RhCl(PF3) adsorbed on Rh(111) precovered with 6.0 O per nm², 1.01 nm² cell / rev-vdW-DF2 / shortest bond from adsorbate Rh to surface Rh 2.48 angstrom / shortest Cl-Rh distance (adsorbate Cl, surface Rh) 2.40 angstrom / Rh-Cl bond length of the adsorbed species 2.38 angstrom / Rh-P bond length of the adsorbed species 2.15 angstrom / length of the longest F-P bond within the adsorbed species 1.57 angstrom